DFT results

[HSE06] InGa2AlS6 [C2/c]: calculated direct band gap = 2.278 eV
[HSE06] Sc4TiO4Se4 [C2/m], (110) surface, 10.1 Å film: calculated direct band gap = 1.366 eV
[HISS] InGa5Te4S2 [Cm]: calculated direct band gap = 1.846 eV, directionally averaged hole effective mass (harmonic mean) = 0.501 mₑ
[HSEsol] Cl₆CsInZn(11-20) surface [P312], slab thickness = 6.5 Å: calculated direct band gap = 4.972 eV
[HSE12] BaHOCl [Pnma], (010) surface, 9.5 Å film: calculated direct band gap = 6.113 eV
[mTASK] Cd₃Se₂Te [Cc]: calculated direct band gap = 2.073 eV
[HSEsol] K2CuIrH6 [P-3m1]: calculated direct band gap = 3.154 eV
[HSE06] Cs₂H₄Ni(100) surface [I4/mmm], slab thickness = 6.1 Å: calculated direct band gap = 3.010 eV
[PBEsol] Bi₂CaO₄(010) surface [Fdd2], slab thickness = 14.9 Å: calculated direct band gap = 2.180 eV
[HSE06] Ba₂Cu₂S₅Th [C2/m]: calculated direct band gap = 1.981 eV
[HSE06+D3] BiFSe₂Sr [P4/nmm], 2D sheet, 1 layer thick: calculated direct band gap = 1.028 eV
[HSE12] HfZrSn2S8 [I-4m2], (100) surface, 12.5 Å film: calculated direct band gap = 1.856 eV
[HSE06] cation-ordered orthorhombic zinc titanium nitride(010) surface, slab thickness = 13.0 Å: calculated direct band gap = 3.376 eV
[LDA] rutile titanium(IV) oxide: calculated direct band gap = 1.792 eV; vs experimental value: smallest direct gap = 3.2 eV (rutile)
[r2SCAN] CdGeK₂Se₄(100) surface [I-4], slab thickness = 3.8 Å: calculated direct band gap = 2.047 eV
[rMS-RPBEl] AsKRb₂(11-20) surface [P6₃/mmc], slab thickness = 14.6 Å (remark: doubtful: the gap is so narrow that the bands may be crossed or inverted): calculated direct band gap = 0.146 eV